DFT results

Task: estimate the r2SCAN+SOC result for the (11-20) surface plane of SrLaCu2As2 (P-3m1) (6.2 Å thick).
Answer: density of states within about 0.2 eV of the Fermi level 0.444 states/eV per atom

Task: estimate the LDA result for a (001) film of La3Y2Au3 (slab thickness of about 11 Å, indexed in the ordered cell, Y atoms nearest the surface replaced with Sc).
Answer: density of states within about 0.2 eV of the Fermi level 1.665 states/eV per atom

Task: estimate the HSE06 result for VS (P-6m2).
Answer: density of states within about 0.2 eV of the Fermi level 0.549 states/eV per atom and mean Fermi velocity 4.588 10⁵ m/s

Task: estimate the SCAN+rVV10 result for the (1 1 0) surface plane of TaIr4Al5 (P4/mmm) (8.3 Å thick).
Answer: density of states within about 0.2 eV of the Fermi level 0.400 states/eV per atom

Q: What does r²SCAN give for a (100) film of Sc2Zn2Sn (about 10 Å thick (on the ordered crystal's own axes), with Lu for the outermost Sc)?
A: The density of states within about 0.2 eV of the Fermi level is 0.559 states/eV per atom.

Task: estimate the LDA result for the (1 1 0) surface plane of WAs (I4_1md) (7.1 Å thick).
Answer: density of states within about 0.2 eV of the Fermi level 0.580 states/eV per atom

Q: What does r²SCAN give for Zr3C2N (P-3m1)?
A: The density of states within about 0.2 eV of the Fermi level is 0.167 states/eV per atom.

Q: What does rVV10 give for a sheet of TaWMoSe6 (Cm) (2 layers thick)?
A: The density of states within about 0.2 eV of the Fermi level is 0.471 states/eV per atom.

Task: estimate the BEEF-vdW result for Sc2IrAl (P4/mmm).
Answer: density of states within about 0.2 eV of the Fermi level 0.501 states/eV per atom, mean Fermi velocity 4.629 10⁵ m/s, shear modulus (Hill average) 32.98 GPa, Young's modulus (Hill average) 89.73 GPa, elastic constant C11 124.5 GPa and elastic constant C12 119.2 GPa

Q: What does LDA give for the (001) surface of Fe2Pd6Ag (C2/m) (7.6 Å film)?
A: The density of states within about 0.2 eV of the Fermi level is 0.792 states/eV per atom, the spin polarisation near the Fermi level is -62.99 % and the largest spin moment on one atom is 3.400 μB.

Task: estimate the HSE06 result for Ca3IrAl3Si2 (P-62m) (remark: doubtful).
Answer: density of states within about 0.2 eV of the Fermi level 0.588 states/eV per atom

Task: estimate the LDA result for Ru3RhAl4 (P4/mmm).
Answer: density of states within about 0.2 eV of the Fermi level 0.610 states/eV per atom